Computed values

M05-2X predicts that a Ge-on-Ga substitution (next to 1 In and 3 Se) in InGaSSe in R3m (1 in 8) has a theoretical HOMO-LUMO gap of 0.000 eV.
DFT-HSE06 gives a (001)-oriented Ni2SeTe2 surface in P-1 (19.9 Å film) an electronic density of states near the Fermi level (within about 0.2 eV) of 0.457 states/eV per atom.
DFT-PBEsol gives Cr2Co2C in C2/m (remark: doubtful) a net spin moment of 0.49 μB per atom.
HISS gives a (100)-oriented KNa2CrO4 surface in I-42m (14.4 Å film) an E_vac − E_CBM of 3.27 eV.
rSCAN gives BiSbSeTe2 in R3m (remark: doubtful: it includes the strain energy of another functional's geometry) a formation energy of -0.22 eV per atom.
DFT-PBEsol gives Cu2CdHfS4 in Fmm2 (remark: doubtful: it relaxed to a cell whose proportions differ from the given one's by over 8%) an orientationally averaged effective hole mass (harmonic average) of 1.270 m_e.
DFT-HSE06 gives a film, in (0001) orientation, of Ba (about 14 Å thick, with Eu for the outermost Ba) a theoretical bandgap of 0.00 eV.
EV93 gives Co2PtTe6 in P-31m an electronic density of states near the Fermi level (within about 0.2 eV) of 0.503 states/eV per atom.
PBEsol+D3(BJ) gives a (10-10)-oriented UPdSn surface in P6_3/mmc (17.0 Å film) a vacuum work function of 4.70 eV.
optB88-vdW gives a (100)-oriented Na2InGaSe4 surface in I-4 (6.7 Å film) (remark: doubtful: it includes the strain energy of another functional's geometry) a γ_surf of 0.50 J/m2.
DFT-PBEsol predicts that IrCu in C2/m has a volume of 12.9 Å³/atom.
SOGGA11 predicts that a Ru-on-Al substitution in Al6Ge5 in R-3c (1 in 24) (remark: doubtful: it includes the strain energy of another functional's geometry) has a substitution energy E_sub of 1.51 eV.
HISS gives a (001)-oriented Ca2Pd2Au3 surface in C2/m (6.4 Å film) an electronic density of states near the Fermi level (within about 0.2 eV) of 0.343 states/eV per atom.
DFT-HSE06 predicts that the (100) surface of In4GaAsSb4 in I-4m2 (9.0 Å film) has a theoretical bandgap of 1.14 eV.
DFT-HSE06 gives a (001)-oriented TiNb4C4 surface in I4/m (8.9 Å film) (remark: doubtful) an electronic density of states near the Fermi level (within about 0.2 eV) of 0.247 states/eV per atom.
GLLB-SC gives a (001)-oriented BaAg2GeS4 surface in I222 (15.9 Å film) a theoretical bandgap of 2.10 eV. In the lab, bulk BaAg2GeS4 (tetragonal, I-42m) shows a band gap of 2.02 eV.
DFT-r2SCAN gives a (11-20)-oriented RbHgTlCl6 surface in P312 (3.4 Å film) (remark: doubtful: it includes the strain energy of another functional's geometry) a γ_surf of 0.11 J/m2.
MEAM (force field) predicts that Cr4Fe in C2/m (remark: without LO-TO splitting) has a highest Γ-point phonon frequency of 276 cm^-1.
DFT-PBEsol predicts that a Cd-on-Sb substitution in alpha-Cs3Sb2Cl9 in P-3m1 (25% Cd) has a theoretical HOMO-LUMO gap of 0.000 eV.
SevenNet-l3i5 (machine-learned potential) gives the neutral H interstitial in Ta3Si2 in P4/mbm (30-atom cell, Si-rich) a formation energy E_f of -0.36 eV.
DFT-PBEsol predicts that a film, in (111) orientation, of Ti6Al2C (about 14 Å thick (on the ordered crystal's own axes), with Ga for the outermost Al) has a ⟨dNN⟩ of 2.245 Å, a thickness t measured between outermost atomic centres of 11.87 Å and a substituent–host NN distance in the slab of 2.886 Å.
DFT-r2SCAN predicts that a (110)-oriented Cs2HgF6 surface in Fm-3m (6.4 Å film) has a ⟨dNN⟩ of 2.270 Å, a slab thickness between the outermost nuclei of 5.794 Å and a min. internuclear distance of 1.953 Å.
DFT-HSE06 gives a neutral Sn vacancy defect in Yb2SnGe2 in P4/mbm (30-atom cell, from the pure elements) (remark: doubtful: it includes the strain energy of another functional's geometry) a formation energy E_f of 1.00 eV.
vdW-DF3-opt1 gives Na3LiS4 in C222 (remark: doubtful) an orientationally averaged effective hole mass (harmonic average) of 1.046 m_e.